First-principles data

When the reaction Ir(MeCp)(chd)* → Ir(cyclo[C(CH2)CHCHCHCH])(chd)* + H* on Ir(211) precovered with 5.5 H per nm² (1.82 nm² cell, chd: 1,3-cyclohexadiene) is calculated with optB88-vdW//rev-vdW-DF2 (remark: the same calculation in rev-vdW-DF2 missed its lab check on clean surfaces' barriers; an adsorbate's ring lies on the surface, and has nearly left its metal), the activation barrier from the adsorbed reactant is 0.73 eV. We ran rev-vdW-DF2 on the reaction H2O2* → 2 OH* on Rh(111) precovered with 2.5 Me-amd per nm² (1.57 nm² cell, Me-amd: N,N'-dimethylacetamidinate) (remark: this method missed its lab check on clean surfaces' barriers) and found that its activation barrier from the adsorbed reactant is 0.05 eV and its reverse activation barrier from the separately adsorbed products is 2.76 eV. We ran RPBE//rev-vdW-DF2 on BH3(ads) → BH2(ads) + H(ads) on acetylacetonate-covered Ru(10-15) (1.8 ligands/nm²) (1.69 nm² cell, acac: acetylacetonate) (remark: the barrier may be too high, as the path starts above the reactants' lowest state) and found that its activation barrier from the adsorbed reactant is 0.49 eV and its reverse activation barrier from the separately adsorbed products is 0.91 eV.